Simulation summary

Within PBE0-D3(BJ)//ωB97X-D3(BJ), the reaction RuClBr(g) + e⁻ → RuCl(g) + Br⁻(g) (remark: not checked against measurements) is found to have an E_th (thermochemical, 0 K) of 0.20 eV. Within ωB97M-V//ωB97X-D3(BJ), the gas-phase ion-pair process e⁻ + ZrF3(OH) → ZrF3⁺ + OH⁻ + e⁻ (remark: not checked against measurements) is found to have an E_th (thermochemical, 0 K) of 11.71 eV. Within B2GP-PLYP-D3(BJ)//ωB97X-D3(BJ), the gas-phase dissociative electron attachment e⁻ + SnCl3(OtBu) → SnCl2(OtBu)⁻ + Cl (remark: not checked against measurements) is found to have an E_th (thermochemical, 0 K) of -0.22 eV. the gas-phase dissociative electron attachment e⁻ + InMe2(SiMe3) → InMe(SiMe3)⁻ + CH3 was studied in ωB97M-V//ωB97X-D3(BJ) (remark: not checked against measurements), where its E_th (thermochemical, 0 K) equals 1.39 eV. the gas-phase dissociative electron attachment e⁻ + CFClI → CClI + F⁻ was studied in r2SCAN-D4//ωB97X-D3(BJ) (remark: not checked against measurements), where its E_th (thermochemical, 0 K) equals 1.16 eV. the gas-phase dissociative ionization e⁻ + SnMe3(OPh) → SnMe2(OPh)⁺ (rearranged) + CH3 + 2 e⁻ was studied in r2SCAN-D4//ωB97X-D3(BJ) (remark: not checked against measurements), where its E_th (thermochemical, 0 K) equals 9.18 eV. Within ωB97M-V//ωB97X-D3(BJ), dissociative electron attachment to gas-phase CH3I yielding CH3⁻ + I (remark: not checked against measurements) is found to have an E_th (thermochemical, 0 K) of 2.26 eV. e + MnCl2 → Cl + MnCl+ + 2e (dissociative ionization, gas phase) was studied in PBE0-D3(BJ)//ωB97X-D3(BJ) (remark: not checked against measurements), where its E_th (thermochemical, 0 K) equals 12.34 eV. the gas-phase dissociative electron attachment e⁻ + La(vinyl)Cl2 → LaCl2⁻ + C2H3 was studied in PBE0-D3(BJ)//ωB97X-D3(BJ) (remark: not checked against measurements), where its E_th (thermochemical, 0 K) equals 2.20 eV. Within CCSD(T)//ωB97X-D3(BJ), the gas-phase ion-pair formation e⁻ + AlMe(PH3) → Al(PH3)⁺ + CH3⁻ + e⁻ (remark: not checked against measurements) is found to have an E_th (thermochemical, 0 K) of 8.22 eV. the gas-phase dissociative ionization e⁻ + Ga(vinyl)3 → Ga(vinyl)2⁺ + C2H3 + 2 e⁻ was studied in r2SCAN-D4//ωB97X-D3(BJ) (remark: not checked against measurements), where its E_th (thermochemical, 0 K) equals 9.48 eV. the gas-phase dissociative ionization e⁻ + Zr(SiH3)(OMe)3 → Zr(OMe)3⁺ + SiH3 + 2 e⁻ was studied in B2GP-PLYP-D3(BJ)//ωB97X-D3(BJ) (remark: not checked against measurements), where its E_th (thermochemical, 0 K) equals 8.52 eV. dissociative electron attachment to gas-phase Hf(GeH3)Cl3 yielding Hf(GeH3)Cl2⁻ + Cl was studied in B2GP-PLYP-D3(BJ)//ωB97X-D3(BJ) (remark: not checked against measurements; a ground state's spin is unsure), where its E_th (thermochemical, 0 K) equals 4.12 eV. Within ωB97M-V//ωB97X-D3(BJ), the gas-phase dissociative ionization e⁻ + Ru(EtCp)(dmpd) → Ru(dmpd)⁺ + EtCp + 2 e⁻ (dmpd: 2,4-dimethylpentadienyl) (remark: not checked against measurements) is found to have an E_th (thermochemical, 0 K) of 10.98 eV. the gas-phase dissociative electron attachment e⁻ + GeMe3(dmae) → GeMe2(dmae)⁻ + CH3 (dmae: 2-dimethylaminoethoxo) was studied in r2SCAN-D4//ωB97X-D3(BJ) (remark: not checked against measurements), where its E_th (thermochemical, 0 K) equals 1.59 eV. the gas-phase dissociative ionization e⁻ + RuF2Cl2 → RuF2Cl + Cl⁺ + 2 e⁻ was studied in ωB97M-V//ωB97X-D3(BJ) (remark: not checked against measurements; a ground state's spin is unsure), where its E_th (thermochemical, 0 K) equals 15.05 eV. O⁺ fragment ion production via e⁻ + NbO(NH2) → Nb(NH2) + O⁺ + 2e⁻ in the gas phase was studied in ωB97M-V//ωB97X-D3(BJ) (remark: not checked against measurements), where its E_th (thermochemical, 0 K) equals 20.99 eV. Within r2SCAN-D4//ωB97X-D3(BJ), the gas-phase dissociative electron attachment e⁻ + RuCl(CO)3 → Ru(CO)3⁻ + Cl (remark: not checked against measurements) is found to have an E_th (thermochemical, 0 K) of 1.49 eV. Within r2SCAN-D4//ωB97X-D3(BJ), the gas-phase ion-pair process e⁻ + Mo(PF3)5 → Mo(PF3)4⁺ + PF3⁻ + e⁻ (remark: not checked against measurements) is found to have an E_th (thermochemical, 0 K) of 10.08 eV. Within r2SCAN-D4//ωB97X-D3(BJ), the gas-phase dissociative ionization e⁻ + Ru(EtCp)2 → Ru(EtCp)⁺ + EtCp + 2 e⁻ (remark: not checked against measurements) is found to have an E_th (thermochemical, 0 K) of 11.32 eV. Within r2SCAN-D4//ωB97X-D3(BJ), the gas-phase dissociative electron attachment e⁻ + TaCpCl4 → TaCl4 + Cp⁻ (remark: not checked against measurements) is found to have an E_th (thermochemical, 0 K) of 1.05 eV. Within CCSD(T)//ωB97X-D3(BJ), the gas-phase dissociative ionization e⁻ + CoMe2 → CoMe⁺ + CH3 + 2 e⁻ (remark: not checked against measurements) is found to have an E_th (thermochemical, 0 K) of 9.73 eV. the gas-phase dissociative ionization e⁻ + SbH2(SH) → SbH2 + SH⁺ + 2 e⁻ was studied in CCSD(T)//ωB97X-D3(BJ) (remark: not checked against measurements), where its E_th (thermochemical, 0 K) equals 12.81 eV. the gas-phase dissociative electron attachment e⁻ + CuF(vtms) → Cu(vtms) + F⁻ (vtms: vinyltrimethylsilane) was studied in PBE0-D3(BJ)//ωB97X-D3(BJ) (remark: not checked against measurements), where its E_th (thermochemical, 0 K) equals 2.38 eV.